DFT results

r²SCAN+rVV10 shifted to the HSE06 gap run on AsCs2HSn (space group #11) finished: computed offset of the absorption onset above the band gap = 0.37 eV, direct-transition absorption onset at α = 10 × 10⁴ cm⁻¹ = 2.39 eV, direct absorption coefficient at 589 nm = 2.5 per μm, ideal solar cell efficiency for a 0.5 μm thick absorber with direct absorption only = 25.2 %